{"compound": "O5Ta2", "space_group": "Pmm2", "system": "+2% (001) biaxial strain", "method": "PBE", "distance from Ta to its farthest first-shell neighbor [angstrom]": 2.583, "perpendicular strain ε_⊥ along the (001) normal [%]": -1.083}